Q: What does r2SCAN+rVV10 give for a C atom (in C12H34HfN4; bonded to 3 H and N; C-N 1.45 Å) of reacted Hf(NEtMe)4 (turned into C12H34HfN4 (with H2 from the slab, on O)) on α-cristobalite SiO₂(101) with 4.9 Q³ silanols/nm² (coverage 0.61 per nm²) (remark: other products may be lower)?
A: The d(C–H) is 1.10 Å and the height z (z = 0 at the top heavy atom of the adsorbate-free surface) is 4.7 Å.

Q: What does r2SCAN+rVV10 give for a C atom (bonded to H, C and N; 1.1 Å below the adsorbate-free surface's top heavy atom) of intact adsorbed imidazole on a-HfO₂ (6.7 OH/nm²) (coverage 0.84 per nm²) (remark: one small patch, and a learned potential made the glass)?
A: The d(C–H) is 1.08 Å, the bond length d(C-C) is 1.37 Å and the d(C–N) is 1.38 Å.